DFT results

With r²SCAN, we obtain for Cu$_{4}$Mg$_{2}$SiGeSe$_{4}$S$_{4}$ (Amm2, orthorhombic) a mean atomic volume of 20.5 Å³ per atom.
With WC, we obtain for MgZnGa$_{2}$Al$_{2}$O$_{8}$ (Imm2, orthorhombic) a mean atomic volume of 10.1 Å³ per atom.